Re-doped 2H-MoS₂ (P63/mmc, 12.5% of Mo sites substituted, 2.3×10²¹ cm⁻³), bulk layered structure, periodically repeated neutral impurities, r2SCAN+rVV10 lattice of the pure host, spin-orbit coupling not included / HSE06 on r²SCAN+rVV10 geometries (remark: not checked against measurements) / free-electron count per dopant: 1 / theoretical Eg (undoped host): 1.489 eV
InGaZnO4 (R3m) with Ti on 11.1% of the Ga sites (1.4×10²¹ cm⁻³), crystal with Ga and Zn in separate layers, periodic array of neutral dopants, at the undoped r2SCAN lattice, no spin-orbit coupling / TASK on r²SCAN geometries (remark: not checked against measurements; one dopant per cell can't show mixed charge states; dopant states pin the Fermi level, so the carrier count is an estimate) / free-electron count per dopant: 0.80
R3m-phase InGaZnO₄ doped on the Zn site at Ge/(Ge + Zn) = 11.1 at.% (1.4×10²¹ Ge atoms/cm³), gallium and zinc occupying different crystal layers, neutral dopant superlattice, r2SCAN cell parameters of the undoped host, SOC excluded / HSE06 on r²SCAN geometries (remark: not checked against measurements) / free-electron count per dopant: 2 / theoretical Eg (undoped host): 2.995 eV
ZnO (P63mc) with Ti on 6.25% of the Zn sites (2.6×10²¹ cm⁻³), periodic array of neutral dopants, at the undoped r2SCAN lattice, no spin-orbit coupling / LAK on r²SCAN geometries (remark: not checked against measurements; one dopant per cell can't show mixed charge states; dopant states pin the Fermi level, so the carrier count is an estimate) / free-electron count per dopant: 0.87
R3m-phase InGaZnO₄ doped on the Ga site at Sn/(Sn + Ga) = 25 at.% (3.1×10²¹ Sn atoms/cm³), gallium and zinc occupying different crystal layers, neutral dopant superlattice, r2SCAN cell parameters of the undoped host, SOC excluded / r²SCAN (remark: not checked against measurements) / free-electron count per dopant: 1
InGaZnO4 (R3m) with H on 1.56% of the O sites (7.7×10²⁰ cm⁻³), crystal with Ga and Zn in separate layers, periodic array of neutral dopants, site beside 1 Ga and 3 Zn, at the undoped r2SCAN lattice, no spin-orbit coupling / r²SCAN (remark: not checked against measurements) / free-electron count per dopant: 1
R3m-phase InGaZnO₄ doped on the Zn site at Nb/(Nb + Zn) = 11.1 at.% (1.4×10²¹ Nb atoms/cm³), gallium and zinc occupying different crystal layers, neutral dopant superlattice, r2SCAN cell parameters of the undoped host, SOC excluded / TASK on r²SCAN geometries (remark: not checked against measurements; one dopant per cell can't show mixed charge states) / free-electron count per dopant: 1
R3m-phase InGaZnO₄ doped on the Ga site at Si/(Si + Ga) = 25 at.% (3.1×10²¹ Si atoms/cm³), gallium and zinc occupying different crystal layers, neutral dopant superlattice, r2SCAN cell parameters of the undoped host, SOC excluded / LAK on r²SCAN geometries (remark: not checked against measurements) / free-electron count per dopant: 1
zinc-blende SiC (3C, F-43m) containing 7.6×10²⁰ Sb atoms/cm³ in place of 1.56% of the Si atoms, without spin-orbit coupling, periodic arrangement of neutral dopant atoms, undoped bulk r2SCAN cell dimensions / LAK on r²SCAN geometries (remark: not checked against measurements) / free-electron count per dopant: 1
P63mc ZnO containing 2.6×10²¹ cm⁻³ of Lu_Zn substitutional defects (6.25% of Zn sites), without spin-orbit coupling, periodic arrangement of neutral dopant atoms, undoped bulk r2SCAN cell dimensions / HSE06 on r²SCAN geometries (remark: not checked against measurements) / free-electron count per dopant: 1 / theoretical Eg (undoped host): 2.514 eV
phosphorus-doped germanium (Fd-3m) with a substitutional dopant concentration of 6.8×10²⁰ cm⁻³ (1.56 at.%), neutral dopants in a periodic supercell, undoped r2SCAN lattice parameters, without SOC, CBM taken at L / LAK on r²SCAN geometries (remark: not checked against measurements) / free-electron count per dopant: 1
cubic In₂O₃ (space group Ia-3) in which Si replaces 3.12% of the In atoms (9.5×10²⁰ cm⁻³), ordered array of neutral impurities, 6 nearest-neighbor O, pure host's r2SCAN lattice, local symmetry -3, spin-orbit coupling neglected / TASK on r²SCAN geometries (remark: not checked against measurements; another form is close in energy, and other methods may prefer it) / free-electron count per dopant: 1
SiGe (space group F-43m) doped with Bi to 1.5×10²¹ cm⁻³ (6.25% substitution of Si), ordered alloy, neutral dopants in a periodic supercell, undoped r2SCAN lattice parameters, without SOC / LAK on r²SCAN geometries (remark: not checked against measurements) / free-electron count per dopant: 1
SnO₂ (tetragonal, P42/mnm) with 4.17% P occupancy of the Sn site (1.1×10²¹ cm⁻³), without spin-orbit coupling, periodic arrangement of neutral dopant atoms, undoped bulk r2SCAN cell dimensions / HSE06 on r²SCAN geometries (remark: not checked against measurements) / free-electron count per dopant: 1 / theoretical Eg (undoped host): 2.828 eV
R3m-phase InGaZnO₄ doped on the In site at Nb/(Nb + In) = 11.1 at.% (1.4×10²¹ Nb atoms/cm³), crystalline, Ga and Zn in distinct layers, ordered neutral dopants, lattice constants fixed at pristine r2SCAN values, dopant site symmetry m, SOC neglected / TASK on r²SCAN geometries (remark: not checked against measurements; another form is close in energy, and other methods may prefer it; one dopant per cell can't show mixed charge states; dopant states pin the Fermi level, so the carrier count is an estimate) / free-electron count per dopant: 0.61
GaAs (space group F-43m) doped with Se to 1.4×10²¹ cm⁻³ (6.25% substitution of As), without spin-orbit coupling, periodic arrangement of neutral dopant atoms, undoped bulk r2SCAN cell dimensions / r²SCAN (remark: not checked against measurements) / free-electron count per dopant: 1